DFT results

Sc5SbTe4 (space group I4/m) was studied in r2SCAN+rVV10, where its elastic constant (C16) equals 22.7 GPa.

Within r2SCAN+U, CdNiGe2O6 (space group C2/c) is found to have a mean Bader charge (Cd) of 1.38 e, a mean Bader charge (Ni) of 1.39 e, a mean Bader charge (Ge) of 2.45 e and a mean Bader charge (O) of -1.28 e.

Na3Ag3HgCl8 (space group R-3m) was studied in r2SCAN meta-GGA, where its field gradient Vzz (Na) equals 0.121 ×10²¹ V/m², its field gradient's asymmetry (Na) equals 0.87, its quadrupole coupling size (Na) equals 0.303 MHz, its highest NQR line (Na) equals 0.170 MHz, its field gradient Vzz (Ag) equals -0.60 ×10²¹ V/m² and its field gradient's asymmetry (Ag) equals 0.39.

Within r2SCAN meta-GGA, Nb2V3Mo6 (space group C2/m) is found to have a colour CIELAB (L*) of 82, a colour CIELAB (a*) of -1, a colour CIELAB (b*) of 3 and a colour CIELAB (C*) of 3.

Within r2SCAN+U, Sc2AlMoO6 (space group R3) is found to have a Curie Weiss temperature of -31 K.

Within r2SCAN meta-GGA, SrPdZn (space group Pnma) is found to have a formation energy of -0.6 eV/atom.

SrMgGe (space group Pnma) was studied in r2SCAN meta-GGA, where its distance to the next valence band equals 0.00 eV.

Within r2SCAN meta-GGA, Ca2Pd4As3 (space group I-4m2) is found to have an elastic constant (C11) of 135 GPa, an elastic constant (C12) of 71.8 GPa, an elastic constant (C13) of 79.5 GPa, an elastic constant (C33) of 156 GPa, an elastic constant (C44) of 19.7 GPa and an elastic constant (C66) of 23.0 GPa.